DFT results

r2SCAN+rVV10 run on ZnGa₂O₄(100) on a Mo₂N(001) substrate (remark: an idealized interface; this method failed its lab check) finished: inverse interfacial capacitance density at fixed ionic positions = 0.9 m²/F, interface contribution to EOT (frozen ions) = 0.3 Å
r2SCAN+rVV10 run on P42/mnm TiO2(100) on P42/mnm RuO2(100) (remark: an idealized interface; this method failed its lab check) finished: inverse interfacial capacitance density at fixed ionic positions = 0.3 m²/F, interface contribution to EOT (frozen ions) = 0.1 Å
r2SCAN+rVV10 run on Ta₂O₅(100) on a Ru(0001) substrate (remark: an idealized interface; this method failed its lab check) finished: inverse interfacial capacitance density at fixed ionic positions = -1.8 m²/F, interface contribution to EOT (frozen ions) = -0.6 Å
r2SCAN+rVV10 run on YF₃(010) on a TaC(100) substrate (remark: an idealized interface; this method failed its lab check) finished: inverse interfacial capacitance density at fixed ionic positions = 0.7 m²/F, interface contribution to EOT (frozen ions) = 0.2 Å
r2SCAN+rVV10 run on cubic ZrO₂(110) (distorted by relaxation) on a TiN(100) substrate (remark: an idealized interface; this method failed its lab check) finished: inverse interfacial capacitance density at fixed ionic positions = 1.3 m²/F, interface contribution to EOT (frozen ions) = 0.5 Å
r2SCAN+rVV10 run on monoclinic HfO₂(10-1) on a Mo(110) substrate (remark: an idealized interface; this method failed its lab check) finished: inverse interfacial capacitance density at fixed ionic positions = -0.9 m²/F, interface contribution to EOT (frozen ions) = -0.3 Å
r2SCAN+rVV10 run on SrTiO₃(110) (distorted by relaxation) on a single-layer WS₂ substrate (remark: an idealized interface; this method failed its lab check) finished: inverse interfacial capacitance density at fixed ionic positions = 9.7 m²/F, interface contribution to EOT (frozen ions) = 3.3 Å
r2SCAN+rVV10 run on P42/mnm TiO2(101) on Fm-3m Ir(111) (remark: an idealized interface; this method failed its lab check) finished: inverse interfacial capacitance density at fixed ionic positions = -1.0 m²/F, interface contribution to EOT (frozen ions) = -0.3 Å